## CHCCCHCHC adsorbed on Rh(211) precovered with 5.6 O per nm², 1.07 nm² cell
r2SCAN+rVV10//rev-vdW-DF2 results
remark: the same calculation in rev-vdW-DF2 missed its lab check on clean surfaces; the layer rearranges into a higher form than its reference, and a lower one may exist; the search may have missed a lower arrangement of the layer; the slab's lower magnetic state isn't used
formation energy with CH4(g) and H2(g) as reference states: 7.73 eV
adsorption energy penalty vs. the clean surface (positive = weaker binding): 1.27 eV

## CH3CH2CH2CH2* on Al/Cu-terminated η2-CuAl(001), Miller indices in the b < c < a setting
RPBE//rev-vdW-DF2 results
remark: the same calculation in rev-vdW-DF2 missed its lab check
formation energy with CH4(g) and H2(g) as reference states: 2.79 eV